First-principles data

[HSE06] tetragonal Ba4PbO5 (space group I4, No. 79): calculated smallest direct band-gap energy E_g,dir = 3.78 eV, calculated E_gap with SO coupling = 3.37 eV, calculated lowest direct energy gap with spin–orbit effects = 3.75 eV
[r2SCAN] rhombohedral TlAg2RhF6 (space group R-3, No. 148): E_hull = 30 meV per atom, crystal binding energy relative to isolated atoms = 3.46 eV atom⁻¹, crystallographic density D_x = 6.77 g/cm3, formation energy E_f calculated with spin–orbit coupling (SOC) = -1.583 eV atom⁻¹
[r2SCAN] tetragonal Pd2AgGa2 (space group P4/mbm, No. 127): mean atomic volume = 15.4 Å³ per atom
[r2SCAN+rVV10] triclinic C22H16Cd2N6O8 (space group P-1, No. 2): calculated band gap E_g = 2.08 eV
[r2SCAN+rVV10] tetragonal PtPb3Bi (space group P4_2/mnm, No. 136): interband ε_2 at 3 eV = 16, interband ε_2 at 5 eV = 6.2
[HSE06] monoclinic C14H8S4 (space group Cc, No. 9): calculated smallest direct band-gap energy E_g,dir = 2.83 eV, calculated E_gap with SO coupling = 2.83 eV
[r2SCAN+rVV10] triclinic Sr(OH)I·4H2O (space group P-1, No. 2): electric field gradient V_zz at Sr = 5.66 ×10²¹ V/m², asymmetry parameter η of the Sr EFG tensor = 0.42, absolute value of the nuclear quadrupole coupling constant of strontium = 41.7 MHz, highest-frequency Sr NQR line = 6.86 MHz, electric field gradient V_zz at I = 6.48 ×10²¹ V/m², asymmetry parameter η of the I EFG tensor = 0.91
[r2SCAN] SrFeOsO6 (space group P312), 189Os Mössbauer spectrum: Os IS (vs. 189Ir source) = -1.80 mm/s
[r2SCAN] rhombohedral Pd3SbO8 (space group R-3m, No. 166): worst-axis resistivity scaling figure of merit ρ_0 × λ = 64.6 ×10⁻¹⁶ Ω m², spin polarization of the current = 48 %
[r2SCAN] hexagonal Zr3Au4Ge2 (space group P-62m, No. 189): lightness (L*) = 77, a* (CIELAB colour) = -1, yellowness (b*) = -2, CIELAB chroma C* = 2
[r2SCAN] tetragonal Cu2MgTiSe4 (space group I-42m, No. 121): electron band mass = 1.00 m0
[r2SCAN] monoclinic Ca3UNp2N6 (space group C2/m, No. 12): mean Bader charge on calcium atoms = 1.45 e, mean Bader charge on uranium atoms = 2.25 e, mean Bader charge on neptunium atoms = 1.98 e, mean Bader charge on nitrogen atoms = -1.76 e